ZrAsBr, sheet, ΔL/L_0 = +2.4% along the in-plane direction orthogonal to a shortest lattice vector, other dimensions clamped by DFT-PBEsol (remark: doubtful) -> E_vac − E_VBM 5.23 eV
W3S4Se2, sheet, isotropic in-plane strain of -1.2% by DFT (LDA) (remark: doubtful) -> E_vac − E_VBM 5.48 eV
WO2, sheet by DFT-r2SCAN -> E_vac − E_VBM 6.55 eV
HfZrS2Se2, sheet by DFT-PBEsol -> E_vac − E_VBM 5.81 eV
ZrSnS4, sheet by DFT-r2SCAN -> E_vac − E_VBM 6.81 eV
HgGeI4, sheet by PW91 -> E_vac − E_VBM 5.86 eV
S3Br, sheet by DFT-PBE -> E_vac − E_VBM 5.28 eV
Bi4Sb2Te9, sheet by DFT-PBEsol -> E_vac − E_VBM 5.16 eV
Mo3SSe3Te2, sheet, isotropic in-plane strain of -0.5% by DFT (LDA) (remark: doubtful) -> E_vac − E_VBM 5.33 eV
Pb3BiSb5Te12, sheet by DFT-r2SCAN -> E_vac − E_VBM 5.32 eV
As2Se3, sheet, uniaxial Δa/a_0 = +0.8%, with a the shortest lattice vector by DFT (LDA) -> E_vac − E_VBM 5.43 eV
Al2SeS, sheet, isotropic in-plane strain of +6% by DFT-PBEsol -> E_vac − E_VBM 5.75 eV